Computed values

initially bare Cu(111), then modified (added H: 18.2 per nm²), recoil ejection of Cu from the surface, kick along the outward normal to the Cu atom, which has 9 Cu-Cu and 3 Cu-H bonds to the surface and lies 0.85 Å below the highest atom, 0.66 nm² cell at 0 K, one trajectory after a recoil of 5.688 eV | r2SCAN molecular dynamics | kinetic energy of the copper atom's motion normal to the surface at 13.95 fs into the trajectory: 5.31 eV | kinetic energy of the copper atom's motion normal to the surface at 24.95 fs into the trajectory: 4.97 eV | kinetic energy of the copper atom's motion normal to the surface at 38.15 fs into the trajectory: 4.31 eV | kinetic energy of the copper atom's motion normal to the surface at 53.55 fs into the trajectory: 3.31 eV | kinetic energy of the copper atom's motion normal to the surface at 71.15 fs into the trajectory: 2.13 eV | kinetic energy of the copper atom's motion normal to the surface at 93.15 fs into the trajectory: 1.13 eV